Calculated properties

Calculations on CdHgIr₂O₆ (space group Amm2) with MACE-MPA-0 (machine-learned potential) (remark: doubtful: the cell and its end members may not have kept one structure) yield a ΔE_mix vs. Cmcm CdIrO₃ and Cmcm HgIrO₃ of 18.69 meV per atom.